First-principles data

| Compound | System | Theory | Remark | Result |
|---|---|---|---|---|
| interstitial O at the Σ5 (310)[001] symmetric tilt grain boundary in RuAl with the CsCl structure | one solute atom per 0.84 nm² | PBEsol | not checked against measurements | ΔE_seg for the preferred segregation site, vs an interstitial site in bulk RuAl (<0 = bound) -1.73 eV |
| tetragonal SnO | bromine incorporated on the oxygen sublattice (BrO) | HSE06 | - | nearest-neighbour Br–Sn distance, charge state +1 2.70 Å; Δr(Br) from the lattice site, q = +1 0.24 Å |
| gas-phase reaction As(NiPr2)3 → AsH(NiPr2)2 + iPrN=CMe2 | - | ωB97M-V//PBE0-D3(BJ) | not checked against measurements | one-step enthalpy of the transition state relative to the reactants at 298 K 273.2 kJ mol⁻¹; single-step Gibbs free energy barrier at 298 K and 1 bar 270 kJ mol⁻¹; single-step Gibbs free energy barrier at 500 K and 1 bar 269 kJ mol⁻¹; single-step Gibbs free energy barrier at 700 K and 1 bar 268 kJ mol⁻¹ |
| α-cristobalite SiO2(101) with 2.4 OSiMe3 and 2.4 OH per nm² | O atom (in O4Ru; bonded to Ru, and to C of the surface) of reacted RuO4 (turned into CH3O4Ru (with CH3 from the slab, on Si)), coverage 0.61 per nm² | r2SCAN on r2SCAN+rVV10 geometries | one of several forms of this termination; other products may be lower; less sure, as electrons probably drifted into a level that the hole pulls down | Bader atomic charge q(O) in the core-hole final state, hole charge counted -0.58 e; increase in the adsorbate's Bader electron population with the core hole (an overestimate of the charge transfer) 0.35 |